Calculated properties

Formula  Case  Functional  Remark  E_seg relative to the most stable site in bulk Rh, averaged per solute atom (negative if bound) [eV]
C segregated to the Σ75 (3 -4 0)/(2 -11 10) asymmetric grain boundary (52.2°) in fcc Rh  lowest-energy configuration from the search, coverage 1.85 nm⁻²  RPBE  not checked against measurements  -0.62